First-principles data

When L12 scandium trialuminide (+2.4% (111) biaxial strain) is calculated with DFT-PBEsol, the a is 4.123 Å, the crystallographic density D_x is 2.984 g/cc, the nearest-neighbor distance averaged over all atoms is 2.883 Å, the minimum first-shell distance around Sc is 2.883 Å, the first-shell Sc bond distance (max.) is 2.948 Å and the strain component in the direction normal to (111) is -1.042 %. Experiment gives unstrained ScAl3 (cubic, Pm-3m) a = 4.104 Å. Experiment gives unstrained ScAl3 (Pm-3m) a density of 3.032 g/cm³ (X-ray density).